First-principles data

PBE+D3(BJ) run on trigonal Se, Sb on a lattice site, site fraction 1/27 finished: substitution energy E_sub = 0.01 eV
PET-OMat-S (machine-learned potential) run on Al3 Hf1 Ni3 Zr2 in Amm2, #38 finished: lowest zone-center optical phonon frequency (negative if imaginary) = 103.6 cm^-1
r2SCAN run on Cs4 N1 O23 Os8 in C2, #5 finished: near-Fermi-level density of states (DOS, window half-width ≈ 0.4 eV) = 0.510 states/eV per atom
PBEsol+U run on layered perovskite LiLaTiO4 (100), 9.4 Å thick (remark: doubtful: it includes the strain energy of another functional's geometry) finished: surface energy = 1.08 J/m2
MACE-MPA-0 (machine-learned potential) run on Ge4 Si5 Sn1 in Imm2, #44, neutral Si antisite on the Sn site, 50-atom supercell, elemental reference states finished: formation energy = -0.25 eV
PBEsol run on GaNbC2 in P63mc, neutral Ga vacancy, 32-atom cell (remark: doubtful) finished: cell spin magnetic moment = 0.249 μ_B, maximum local spin moment = 0.019 μ_B
LDA run on fluorite-type AuIn2 (111), 7.7 Å thick finished: near-Fermi-level density of states (DOS, window half-width ≈ 0.2 eV) = 0.474 states/eV per atom
HSE06 run on Sb2 Se1 Te2 (010) in Pm, #6, 10.5 Å thick finished: ionisation energy = 5.13 eV
r2SCAN run on Al1 As6 Ga5 (010) in Cm, #8, 12.2 Å thick (remark: doubtful: it includes the strain energy of another functional's geometry) finished: surface energy = 0.71 J/m2
PBE run on BaSrZr2O6 in Pmn21 finished: energy of mixing ΔE_mix (reference states: SrZrO3 and BaZrO3, both in space group Pnma) = 10.11 meV/atom
PBEsol run on Co2 Mn1 (0001) in P-3m1, #164, 17.8 Å thick (remark: doubtful) finished: near-Fermi-level density of states (DOS, window half-width ≈ 0.2 eV) = 1.612 states/eV per atom
r2SCAN+rVV10 run on beta-PbO in Pbcm, #57, sheet, 2 monolayers finished: ionisation energy = 5.02 eV
PBEsol run on C3 Nb2 Ta1 (001) in I4/mmm, #139, 6.7 Å thick finished: surface energy = 1.78 J/m2
MACE-MPA-0 (machine-learned potential) run on YIn2N3 in Immm, (010) surface, 9.7 Å film finished: surface energy = 0.79 J/m2
MACE-MPA-0 (machine-learned potential) run on TiZr2N3 in P-3m1, (10-10) surface, 8.3 Å film finished: surface energy = 2.43 J/m2
PBE run on Hf1 N5 Zr4 in C2/m, #12, O-for-N substitution (site 1 of 3), site fraction 1/15 (remark: doubtful: it includes the strain energy of another functional's geometry) finished: substitution energy E_sub = -1.32 eV
revPBE run on Bi2Te2Se, neutral Bi-on-Te antisite in a sheet, 35-atom cell (remark: doubtful) finished: work function φ = 5.24 eV
LDA (VWN) run on Au2 Ti1, (001) film, thickness of about 13 Å, with substitution of the outermost Au by Pd (remark: doubtful) finished: net magnetization = 0.00 μ_B/atom
revTPSS run on Ge1 Sc2 Se2 Te2 in Imm2, #44 (remark: doubtful: it includes the strain energy of another functional's geometry) finished: formation enthalpy = -1.04 eV/atom
PBE run on Ag1 Ge1 Sc1 (10-10) in P-62m, #189, 15.7 Å thick finished: work function φ = 3.98 eV
r2SCAN run on Fe2 Ni1 Ru1 (110) in P4/mmm, #123, 4.2 Å thick finished: calculated band-gap energy = 0.00 eV
HSE06 run on Cd2 S1 Se1 in P3m1, #156, As-for-S substitution (site 2 of 2), 12.5% As-doped finished: calculated largest Eg near the Fermi energy = 1.470 eV, calculated gap between the highest occupied and lowest unoccupied levels = 0.000 eV
PBE run on moncheite (PtTe2), P-for-Te substitution, site fraction 1/18 finished: substitution energy E_sub = 0.45 eV
r2SCAN run on Al1 In1 Sb2 in Cm, #8, Hf-for-In substitution (site 1 of 2), 25% Hf-doped (remark: doubtful: the moment doesn't fit the electron count, so bands are partly filled on this k-mesh) finished: calculated largest Eg near the Fermi energy = 0.694 eV, calculated gap between the highest occupied and lowest unoccupied levels = 0.000 eV